DFT results

Crystal; Symmetry; Method; Result
PrReSi; P4/nmm; a learned potential, on a structure that the potential relaxed and DFT didn't; "volume by a learned potential, on a structure that it relaxed and DFT didn't 20.19 Å³ per atom; formation energy by a learned potential, on a structure that it relaxed and DFT didn't -0.403 eV per atom; energy above rivals by a learned potential, on a structure that it relaxed and DFT didn't 118 meV per atom"
copper selenate; P-1; r2SCAN; bulk modulus 37 GPa